{"formula": "(COS)(CO2)7", "sg": "P21", "case": "(11-4) surface", "xc": "r2SCAN+rVV10", "surface energy σ [J/m2]": 0.12}
{"formula": "Si4O7S2 (001) surface", "sg": "No. 15", "xc": "DFT (r2SCAN)", "surface energy σ [J/m2]": 0.42}
{"formula": "LiAgBeGeS4", "sg": "No. 82", "xc": "hybrid DFT (HSE06)", "enthalpy of formation [eV/atom]": -0.80}
{"formula": "C17H23", "sg": "No. 147", "xc": "hybrid DFT (HSE06)", "calculated VBM–CBM gap [eV]": 3.26}
{"formula": "TaSbN2", "sg": "R-3m", "xc": "r2SCAN+rVV10", "enthalpy of formation [eV/atom]": -0.64}
{"formula": "RbAsS6", "sg": "No. 31", "xc": "r2SCAN+rVV10", "enthalpy of formation [eV/atom]": -0.35}
{"formula": "pseudowollastonite-type barium metagermanate", "case": "interstitial hydrogen (H(i))", "xc": "r2SCAN, against HSE06's band edges", "donor depth below Ec [eV]": 1.44, "EA − EV [eV]": 3.98, "depth ΔE of the deepest defect level from the closer of Ec and Ev [eV]": 1.44, "E_f(H_i⁺) at the VBM referenced to H2(g) [eV]": -2.33}
{"formula": "Cu2ZnTiO4", "sg": "C2/m", "xc": "DFT (r2SCAN)", "net magnetic moment μ [Bohr magnetons per atom]": 0.00}